Calculated properties

crystal	system	method	remark	result
O-covered Ir(111) (0.25 ML, fcc sites, 2×2)	Cl atom (bonded to H, and to Ir of the surface; donating an H bond to O) of intact adsorbed HCl, coverage 0.98 per nm²	r²SCAN ΔSCF on r²SCAN+rVV10 geometries	at best metastable, as a reacted form is lower	Cl 2p3/2 core-electron binding energy (CEBE) from E_F on a scale anchored to one measured line 200.17 eV
amorphous HfO₂ with a surface OH density of 6.7 nm⁻²	Cl atom (bonded to 3 F, and to O of the surface) of intact adsorbed ClF3, coverage 0.84 per nm²	PBEsol ΔSCF on r²SCAN+rVV10 geometries	its lab check passed, but had no case like this; one small patch, and a learned potential made the glass; at best metastable, as a reacted form is lower; less sure, as electrons probably drifted into a level that the hole pulls down	Cl 2p3/2 core ionization energy (relative to the vacuum level of the surface with no adsorbate, calibrated using one experimental peak) 207.84 eV
adsorbate-free Rh(111)	Cl atom (bonded to 3 Rh of the surface) of adsorbed atomic Cl, coverage 1.01 per nm²	RPBE ΔSCF on r²SCAN+rVV10 geometries	-	Cl 2p3/2 core-electron binding energy (CEBE) from E_F on a scale anchored to one measured line 198.73 eV
adsorbate-free W(110)	Cl atom (in ClSi; bonded to Si) of reacted SiCl4 (split into ClSi (on W) and 3 × Cl (on W)), coverage 0.88 per nm²	RPBE ΔSCF on r²SCAN+rVV10 geometries	its lab check passed, but had no case like this; other products may be lower	Cl 2p3/2 core-electron binding energy (CEBE) from E_F on a scale anchored to one measured line 199.16 eV